According to ωB97X-D3(BJ), gaseous PtOBr2 (name: dibromooxoplatinum) (remark: a ground state's spin is unsure) has a harmonic normal-mode frequency no. 1 of 6 counted from the lowest of 50 cm-1, a harmonic normal-mode frequency no. 2 of 6 counted from the lowest of 71 cm-1, a harmonic normal-mode frequency no. 3 of 6 counted from the lowest of 104 cm-1, a harmonic normal-mode frequency no. 4 of 6 counted from the lowest of 250 cm-1, a harmonic normal-mode frequency no. 5 of 6 counted from the lowest of 287 cm-1 and a harmonic normal-mode frequency no. 6 of 6 counted from the lowest of 918 cm-1.

According to hybrid DFT (HSE06), Al-site vanadium in Al7BN8 [Cm, no. 8] (an ordered alloy, on the 4b site with 4 N neighbours at a mean 1.90 Å) (remark: this method missed its lab check on levels) has a zero-phonon line (ZPL) for electron capture at q = +1 of 2.79 eV, a structural relaxation energy after a defect of charge +1 captures an electron of 0.86 eV, an average vibrational quantum for electron capture by a centre of charge +1 of 94 meV, a lower bound on the electron–phonon coupling strength (Huang–Rhys S) for electron capture at defect charge +1 of 9.2, a classical barrier for nonradiative electron capture in the +1 charge state of 1.08 eV and a peak emission energy Eem for electron capture at charge +1 (if radiative) of 1.93 eV.

According to DFT (r2SCAN), Lu on the Si site (Lu_Si) in LuSi [Cmcm, no. 63] has a relaxation volume in a 96-site supercell of 17.9 Å³ and a QTAIM charge of the Lu antisite atom of 0.07 e.

At the DLPNO-CCSD(T)/CBS//B3LYP-D4 plus ωB97M-V/SMD solvation with no outer waters and a literature proton hydration energy level, [PbF(H2O)3]⁺(aq) = [PbF(OH)(H2O)2](aq) + H⁺(aq) (remark: the same calculation in ωB97M-V/SMD missed its lab check; the method's mean absolute error on like measurements is 4.4 log units) shows an acid ionization constant (pK_a) at 25 °C of 9.2.

According to HISS, a Rh interstitial defect (Rh_i) in 4H-SiC (net spin 2 μB at charge +1 and 1 μB at charge 0, in a metastable form at charge +1) has a generalised configuration coordinate offset ΔQ between the +1 and 0 charge states of 3.79 amu^½ Å and a maximum atomic displacement between charge states +1 and 0 of 0.53 angstrom.

According to ωB97X-D3(BJ), the gas-phase formation of TiBr3I and AlBrI2 from TiBr4 and AlI3 via ligand exchange has a r(Ti–I) for the bond formed in the first product of 2.49 angstrom, a Ti-I Mayer BO (bond formed, product 1) of 1.33, a partial atomic charge (Hirshfeld) on Ti in product 1 of 0.27 e, a r_Al–Br (new bond in product 2) of 2.23 angstrom, a second-product Mayer bond order for the newly created Al–Br bond of 1.26 and a net charge on Al in the second product from Hirshfeld population analysis of 0.38 e.

According to ωB97M-V//PBE0-D3(BJ), the gas-phase reaction TiCp2Me2 + NH3 → TiCp2Me(NH2) + CH4 (remark: not checked against measurements; the barrier from the reactants' complex may be much higher) has a single-step enthalpy barrier at 298 K from separated reactants of 140.3 kJ/mol, a one-step Gibbs free energy barrier at 298 K and 1 bar relative to the separated reactants of 188 kJ/mol, a one-step Gibbs free energy barrier at 500 K and 1 bar relative to the separated reactants of 221 kJ/mol and a one-step Gibbs free energy barrier at 700 K and 1 bar relative to the separated reactants of 253 kJ/mol.

At the hybrid DFT (HSE06) level, a vacancy–Cu defect pair (Va_Zn–Cu_Zn) in B4 ZnO (charge -2, spin 1/2, about Cs symmetry, nucleus: Zn with 4 O at 1.88 to 2.01 Å, 3.16 Å from the atom with the most spin, mean of 2 alike) (remark: the isotropic part lacks core polarization) shows a ⁶⁷Zn principal hyperfine coupling constant (smallest in magnitude) of -2.75 MHz, a middle ⁶⁷Zn A-tensor principal value (ordered by magnitude) of -2.89 MHz and a ⁶⁷Zn HFC tensor eigenvalue of greatest magnitude of -3.94 MHz.

At the HSE06 on r²SCAN geometries level, an O atom (bonded to 3 In and 1 Zn; 2.95 Å from the defect) at an O vacancy (charge +2; the missing O was bonded to 1 In and 3 Zn; nearest metals Zn at 1.9 Å, Zn at 2.1 Å, In at 2.6 Å, Zn at 2.9 Å and Ga at 3.3 Å) in amorphous InGaZnO4 (cooled at 270 K/ps) (remark: such values missed their lab check; a learned potential made the glass; includes a lasting rearrangement of the glass) shows a NQCC C_Q for ¹⁷O of -2.14 MHz.

According to r²SCAN+rVV10//rev-vdW-DF2, pyrite-type PtP2 [Pa-3] (remark: not checked against measurements) has a ΔEf (from solid Pt and black phosphorus) of -0.8 eV/atom.

According to LAK on r²SCAN geometries, a Zn atom (bonded to 4 O; to 3 O without the defect; 2.74 Å from the defect) at an O vacancy holding one H (charge +1; as H on metal; the missing O was bonded to 4 Zn; nearest metals Zn at 1.7 Å, Zn at 2.1 Å, Zn at 2.7 Å, Zn at 2.7 Å and Ga at 3.2 Å) in gallium zinc oxide (amorphous, 1 Ga per 5 Zn) (remark: such values missed their lab check; a learned potential made the glass) has a QCC C_Q for Zn-67 of -23.9 MHz.

According to DFT-PBEsol, cobalt substituted for silicon at the (110) twin boundary in MnP-structured NiSi (1.47 solute atoms per nm²) (remark: not checked against measurements) has a lowest segregation energy relative to the same kind of site in bulk NiSi (negative if bound) of -1.12 eV.

At the DFT (r2SCAN) level, O vacancy in amorphous In–Ga–Zn–O with a cation ratio In:Ga:Zn of 5:1:3 (168-atom sample no. 4) (remark: a learned potential made the glass; not checked against measurements; corrected for the glass's own relaxation) shows a macroscopic migration barrier, highest saddle on the easiest long-range path minus deepest-site energy, q = +2 of 1.66 eV.

At the ωB97M-V//ωB97X-D3(BJ) level, gaseous V(OMe)3⁻ (anion of: trimethoxovanadium) shows a 2S+1 (ground state) of 4.

At the DFT (r2SCAN) level, Al [Fm-3m, no. 225] (in shear on (110) along [1-10], other stresses relaxed) shows a min. phonon freq. (14% shear strain, small-supercell q-points, excl. Γ acoustic modes, imaginary if < 0) of 2.79 THz and a min. phonon freq. (17.5% shear strain, small-supercell q-points, excl. Γ acoustic modes, imaginary if < 0) of 1.73 THz.

At the ωB97M(2)//PBE0-D3(BJ) level, the gas-phase reaction WOF2 → WF2 + O (remark: not checked against measurements; spin-orbit coupling is treated only roughly; a ground state's spin is unsure) shows an enthalpy of reaction at 298 K of 744.3 kJ/mol.